DFT results

tetragonal Ti2NbMo5 (No. 139) / DFT-r2SCAN / average DOS within approximately ±0.4 eV of the Fermi level: 0.990 states/eV per atom
rhombohedral Hf3VN4 (No. 166) / MS1 / average DOS within approximately ±0.4 eV of the Fermi level: 0.401 states/eV per atom
tetragonal NiAl2 (No. 139), Zn dopant on an Al site (10-fold site), 1 in 20 / BEEF-vdW / average DOS within approximately ±0.4 eV of the Fermi level: 0.398 states/eV per atom
Mo3VS5Se3 (P3m1) / HSE06+D3(BJ) / average DOS within approximately ±0.4 eV of the Fermi level: 0.045 states/eV per atom / DOS spin polarization near EF: 9.41 % / maximum atom-resolved spin moment: 1.125 μ_B
tetragonal Ag3Al5 (No. 115), Zn dopant on an Ag site (next to 4 Ag and 8 Al), 1 in 12 / DFT-r2SCAN (remark: doubtful) / average DOS within approximately ±0.4 eV of the Fermi level: 0.350 states/eV per atom
alpha-Sn (Fd-3m), Ir substituting for Sn, 1 in 32 / DFT-HSE06 / average DOS within approximately ±0.4 eV of the Fermi level: 0.172 states/eV per atom
tistarite (titanium(III) oxide), Si dopant on an O site, 1 in 24 / DFT-HSE06 / average DOS within approximately ±0.4 eV of the Fermi level: 0.038 states/eV per atom
triclinic SrNi10Au2B6 (No. 1), far pair / rev-vdW-DF2 / average DOS within approximately ±0.4 eV of the Fermi level: 0.462 states/eV per atom
monoclinic La2AgAuSi2 (No. 12) / DFT-r2SCAN / average DOS within approximately ±0.4 eV of the Fermi level: 0.463 states/eV per atom / Voigt–Reuss–Hill shear modulus: 44.44 GPa / E_VRH: 113.9 GPa / Poisson's ratio (Voigt–Reuss–Hill average): 0.282 / polycrystalline longitudinal elastic wave velocity vl: 4.410 km/s / speed of sound (shear waves, polycrystal): 2.432 km/s
rhombohedral Cu2Ti3CrS8 (No. 166), Te dopant on a S site (next to 1 Cu and 3 Ti), 1 in 16 / DFT-PBEsol (remark: not the ground state) / average DOS within approximately ±0.4 eV of the Fermi level: 0.433 states/eV per atom / maximum atom-resolved spin moment: 2.611 μ_B
pyrite lithium superoxide / DFT-HSE06 / average DOS within approximately ±0.4 eV of the Fermi level: 0.879 states/eV per atom
MgHfNiZn (F-43m), Cd substituting for Mg, 1 in 8 / DFT-HSE06 / average DOS within approximately ±0.4 eV of the Fermi level: 0.408 states/eV per atom
orthorhombic SrIr2GaSn (No. 67), Pb dopant on a Sn site, 1 in 6 / DFT-r2SCAN / average DOS within approximately ±0.4 eV of the Fermi level: 0.414 states/eV per atom
cubic TaMo15 (No. 221), neutral missing Mo atom (site 1 of 4), 32-atom cell / r2SCAN+SOC / average DOS within approximately ±0.4 eV of the Fermi level: 0.594 states/eV per atom
orthorhombic WTiO4 (No. 26) / optB88-vdW / average DOS within approximately ±0.4 eV of the Fermi level: 0.477 states/eV per atom
tetragonal HfZrSn (No. 129), Pb dopant on a Sn site, 1 in 8 / DFT-r2SCAN / average DOS within approximately ±0.4 eV of the Fermi level: 0.747 states/eV per atom
Hf3S4SeTe (Cm), P substituting for Se, 1 in 4 / rVV10 / average DOS within approximately ±0.4 eV of the Fermi level: 0.114 states/eV per atom
tetragonal Hf3Si2 (No. 127), Ni dopant on a Si site, 1 in 12 / rMS-RPBEl / average DOS within approximately ±0.4 eV of the Fermi level: 0.713 states/eV per atom
tetragonal Ni3S4 (trinickel tetrasulfide) (No. 141), Cr dopant on a Ni site (4-fold site), 1 in 12 / LAK / average DOS within approximately ±0.4 eV of the Fermi level: 0.554 states/eV per atom
monoclinic WV2O5N (No. 7), far pair / BLYP / average DOS within approximately ±0.4 eV of the Fermi level: 0.420 states/eV per atom / DOS spin polarization near EF: 90.71 % / total spin magnetic moment of the cell: 5.986 μ_B / maximum atom-resolved spin moment: 1.380 μ_B
TaNb2Si6 (C222), Ga substituting for Si (next to 2 Nb, 9 Si and 3 Ta), 1 in 24 / DFT-PBEsol / average DOS within approximately ±0.4 eV of the Fermi level: 0.317 states/eV per atom
tetragonal ordered Mg3In0.75Ga0.25 (No. 123) / MS-B86bl (remark: doubtful) / average DOS within approximately ±0.4 eV of the Fermi level: 0.374 states/eV per atom
orthorhombic LaCoNiAs2 (No. 67), Si dopant on an As site (4-fold site), 1 in 12 / DFT-PBEsol / average DOS within approximately ±0.4 eV of the Fermi level: 0.637 states/eV per atom
rhombohedral Rh3S8 (No. 148), neutral missing S atom (3-fold site), 33-atom cell / DFT-PBEsol / average DOS within approximately ±0.4 eV of the Fermi level: 0.298 states/eV per atom
rhombohedral LaYBiTe (No. 160), Br dopant on a Te site, 1 in 7 / DFT (LDA) / average DOS within approximately ±0.4 eV of the Fermi level: 0.438 states/eV per atom
monoclinic MgAu6Zn5 (No. 12) / BEEF-vdW / average DOS within approximately ±0.4 eV of the Fermi level: 0.240 states/eV per atom
fcc Ir (Fm-3m) / r2SCAN+SOC / average DOS within approximately ±0.4 eV of the Fermi level: 0.891 states/eV per atom
orthorhombic SrFe2In3 (No. 63) / DFT-PBEsol (remark: not the ground state) / average DOS within approximately ±0.4 eV of the Fermi level: 0.884 states/eV per atom / DOS spin polarization near EF: -45.87 % / maximum atom-resolved spin moment: 2.195 μ_B
monoclinic Ti8Co2PdSb4 (No. 5) / vdW-DF3-opt2 / average DOS within approximately ±0.4 eV of the Fermi level: 0.968 states/eV per atom
orthorhombic Zn2InSiAs4 (No. 42) / revTPSS / average DOS within approximately ±0.4 eV of the Fermi level: 0.386 states/eV per atom
hexagonal SrPt2Zn3 (No. 191), Zr dopant on a Sr site, 1 in 6 / DFT-HSE06 / average DOS within approximately ±0.4 eV of the Fermi level: 0.319 states/eV per atom
Ta4NbW11 (P-4m2), neutral W vacancy (site 3 of 7), 32-atom cell / HISS / average DOS within approximately ±0.4 eV of the Fermi level: 0.473 states/eV per atom